DFT results

Formula & Symmetry & System & Functional & Remark & Result \\
\hline
amorphous phase of In-Ga-Zn-O with 3:2:1 cation stoichiometry & - & O atom (bonded to 3 In and 1 Ga at 1.88 to 2.53 Å), pristine structure from quench run 4 & HSE06 on r2SCAN geometries & such values missed their lab check; a learned potential made the glass & ¹⁷O QCC (C_Q) 2.09 MHz \\
single O vacancy near where Al$_{2}$O$_{3}$ meets the In-terminated (001) face of InP & - & 3.3 Å into the amorphous Al2O3 from interface 2, the lower cation-terminated (001) face of InP against Al2O3, at a site bonded to 3 Al & hybrid DFT (HSE06) & one site in one model; one charge is only metastable; a nearby site is lower; a lower state of another sort isn't counted; includes a wider rearrangement of the stack; a lower structure may be missing; this method missed its lab check; includes rebonding & ΔQ between the relaxed geometries of charge states +2 and 0 17.7 amu^½ Å \\
hafnium zirconate & P$\bar{1}$ & substitutional La on the Zr site (La$_{Zr}$), ordered alloy & hybrid DFT (HSE06) & - & La off-site displacement, q = +1 0.15 Å \\
c-elemental silicon & - & Pt–Sb defect pair (Pt$_{Si}$–Sb$_{Si}$), net charge -1 e & DFT (r2SCAN) & such values missed their lab check; the ground state's spin is unsure; one k-point can split like atoms by about 0.3 eV; the frozen core may make Si's shifts 10 to 20% too large & initial-state chemical shift of the Si 2p binding energy with respect to the defect-free host, averaged over 2 atoms located 2.9 Å from the center of the defect -0.31 eV; Si 2p E$_{B}$(defective) − E$_{B}$(pristine) in the initial-state picture for an atom 3.0 Å from the defect centre -1.00 eV; initial-state ΔE$_{B}$(Si 2p), defective minus perfect crystal, for a single atom 3.2 Å from the defect centre (lower signed value of 2 site types there) -0.14 eV; initial-state ΔE$_{B}$(Si 2p) w.r.t. perfect crystal (avg. of 2 atoms at r = 3.2 Å from defect center, higher-valued of 2 site types at this r) -0.07 eV; initial-state chemical shift of the Si 2p binding energy with respect to the defect-free host, averaged over 2 atoms located 3.9 Å from the center of the defect -0.15 eV; mean Si 2p BE shift vs. defect-free bulk in the initial-state approximation (2 atoms 4.0 Å from the defect centre, lower-valued of 2 groups at this distance) -0.39 eV \\
gas-phase silylation SiH(N(CH3)2)3 + Si2H6 → CH3N(CH3)SiH(SiH3)N(CH3)CH3 + SiH3N(CH3)2 & - & - & PW6B95-D3(BJ)//ωB97X-D3(BJ) & not checked against measurements & molar reaction enthalpy Δ$_{r}$H at T = 298 K 31.9 kJ mol⁻¹ \\
hydroxylated α-cristobalite SiO$_{2}$(101) (single silanols, 4.9 OH/nm²) & - & band of the Hf-O stretch of OH bonded to Hf (mixed with the motion of the slab's own bonds; the highest in wavenumber of 3 such; one mode per cell) at the reacting site before the step Hf-O-H* + ZnEt2 → Hf-O-ZnEt* + C2H6 (earlier: HfCl4 binds at O-H and loses Cl as HCl, then H2O replaces the grafted group's Cl with OH, releasing HCl (three times)), cell area 1.6 nm² & r2SCAN+rVV10 & less sure, as it couples to atoms that were held & portion of the band attributable to the stated motion 75 % \\
H interstitial close to the Ge(111)/GeO$_{2}$ interface & - & depth 2.9 Å in Ge (interface 1), bonded to 1 Ge in charge state +1 and to 1 Ge in charge state -1 & hybrid DFT (HSE06) & one site in one model; this method missed its lab check & 0/-1 trap level above the germanium valence band edge 0.33 eV; energy from the 0/-1 defect level up to the conduction band minimum of germanium 0.34 eV; (0/-1) charge transition level above the VBM of amorphous GeO$_{2}$ 3.61 eV; conduction band minimum of amorphous GeO$_{2}$ minus the (0/-1) charge transition level 1.58 eV \\
amorphous In-Ga-Zn oxide (In:Ga:Zn = 5:1:3) & - & O atom (bonded to 1 In, 2 Ga and 1 Zn at 1.90 to 2.25 Å), defect-free, quenched sample 6 & DFT (r2SCAN) & such values missed their lab check; a learned potential made the glass & ¹⁷O QCC (C_Q) 1.61 MHz; quadrupolar asymmetry parameter η$_{Q}$ 0.43 \\
clean m-HfO$_{2}$($\bar{1}$11) & - & one impact of a neutral 25 eV Kr atom, projectile launched perpendicular to the surface, aimed to miss oxygen 1.2 Å deep by 0.80 Å and hafnium 1.2 Å deep by 1.59 Å, 0 K substrate, depths taken from the highest host atom, negative above it & r2SCAN molecular dynamics & one trajectory, not a mean & kinetic energy of the target slab 48.9 fs into the simulation 6.62 eV; kinetic energy of the target slab 69.3 fs into the simulation 7.64 eV; kinetic energy of the target slab 138.4 fs into the simulation 6.30 eV; kinetic energy of the target slab 186.4 fs into the simulation 8.02 eV; kinetic energy of the target slab 234.4 fs into the simulation 8.79 eV; kinetic energy of the target slab 280.3 fs into the simulation 8.89 eV \\
zinc blende gallium(III) antimonide & - & substitutional Ni on the Ga site (Ni$_{Ga}$), total spin moment of 2 μB in the -1 charge state and 1 μB in the -2 charge state & hybrid DFT (HSE06) & such barriers missed their lab check, and real ones can be far lower & classical electron capture barrier at charge -1 from the configuration coordinate diagram 0.01 eV; Marcus barrier for electron capture in charge state -1 0.01 eV; Marcus-theory energy barrier to hole capture, initial charge -2 0.53 eV \\
wurtzite Al$_{0.67}$Sc$_{0.33}$N(0001) capacitor with short-circuited Mo(110) electrodes & - & 8 cation planes thick, ordered alloy with zigzag chains of the rarer cation, bcc Mo strained to fit the film, abrupt single-domain model, with Al in place of all the outermost cations at its top interface, polarized toward the top interface & PBEsol on r2SCAN+rVV10 geometries & not checked against measurements & E$_{⊥}$ in the film (normal to the film plane, negative if opposing P) 2.2 MV/cm \\
substitutional Si–S vacancy complex, with Si at the Mo site, in freestanding monolayer 2H-MoS$_{2}$ & - & - & dielectric-dependent range-separated hybrid r2SCAN & such values missed their lab check & ε(0/+1) − E$_{v}$ 0.57 eV; E$_{c}$ − ε(0/+1) 2.19 eV; (+1/0) charge transition level relative to the vacuum level -6.09 eV; ε(−1/0) − E$_{v}$ 1.82 eV; E$_{c}$ − ε(−1/0) 0.94 eV; (0/-1) charge transition level relative to the vacuum level -4.84 eV \\
migration of the S atom deeper into NbSi$_{2}$ at its Si-terminated (10$\bar{1}$2) surface & - & starting at the energetically preferred surface site and ending at the preferred site in the first 2.15 Å below the surface, 1.0 S atoms/nm² & rev-vdW-DF2 & not checked against measurements; a lower route may have been missed; the saddle leads to a state with a displaced host atom & effective barrier for the overall process, ZPE not included 5.21 eV \\
diamond (carbon) & - & Al–vacancy defect pair (Al$_{C}$–V$_{C}$), total spin moment of 0 μB in the +1 charge state and 1 μB in the 0 charge state & DFT (r2SCAN) & the carrier changes its orbital on the way; a real capture probably passes through an excited state; such barriers missed their lab check, and real ones can be far lower & classical barrier to hole trapping by the defect in charge state 0, from configuration-coordinate curves 0.47 eV; Marcus-theory energy barrier to hole capture, initial charge 0 0.45 eV \\
β-Si3N4 & P63/m & Mg on Si's site next to Si on N's site, on the N site with 3 Si neighbours at a mean 1.74 Å, net spin 0 μB at charge -1 and 1 μB at charge -2, in a metastable form at charge -1 & DD-r2SCAN & - & mass-weighted atomic displacement between the relaxed -1 and -2 charge states 3.27 amu^½ Å; maximum atomic displacement between charge states -1 and -2 0.48 Å \\
α-quartz germanium oxide & - & N–H defect pair (N$_{O}$–H$_{i}$), charge +1, C1 symmetry, local vibrational mode: the 3rd highest of 3, an asymmetric Ge-N-Ge stretch, in a phonon gap & PBEsol at r2SCAN's lattice & its lab check passed, but had no case like this & ω$_{harm}$ 683 1/cm \\